Simulation summary

When CaSnO3 [R-3] (-2% uniaxial strain along [11-20]) is calculated with PBEsol, the strain energy is 2.630 meV/atom and the stress along the uniaxial loading direction (positive for tension) is -3.080 GPa.
We ran MACE-MPA-0 (machine-learned potential) on BaSrCu3O5 (barium strontium copper oxide) [Amm2] (-2% biaxial strain in the (001) plane) and found that its strain energy is 5.592 meV/atom and its mean in-plane stress (negative in compression) is -3.159 GPa.
In experiments on CoPt (P4/mmm), the formation enthalpy is -26.8 kJ/mol, or -0.139 eV/atom (ordered). We ran MS-PBEl on intermetallic CoPt [P4/nmm] and found that its formation energy from the elements is -0.08 eV per atom.
When In7P6Sb [R3m] (+3% shear strain between [1-100] and [11-20]) is calculated with LDA, the computed energy gap is 0.00 eV.
We ran SevenNet-l3i5+D3(BJ) (machine-learned potential) on KNa2P (potassium sodium phosphide) [Fm-3m] and found that its bulk modulus K is 28 GPa.
When PbSnSSe [R-3m] (-2% biaxial strain in the (0001) plane) is calculated with HSE06, the computed energy gap is 0.00 eV.
When ordered GaP0.25As0.5Sb0.25 [I-4] (-3% uniaxial strain along [110]) is calculated with LC-ωPBE, the lowest zone-centre optic mode frequency (negative when imaginary) is 88.86 cm^-1.
We ran PBEsol on MgPt2Zn3 [P6/mmm] and found that its bulk modulus K is 132 GPa.